Calculated properties

[SevenNet-l3i5 (machine-learned potential)] CrKCs2BrCl5 [I4mm]: volume = 33 Å³ per atom
[PBEsol] GaBPAs [R3m], (0001) biaxial strain, ε = +2.4%: lowest optical phonon at the zone centre (negative if imaginary) = 97.43 cm⁻¹